First-principles data

[LC-ωPBE] NaHTe (space group #129): calculated smallest direct gap = 7.945 eV, median energy of the optical transitions = 11.70 eV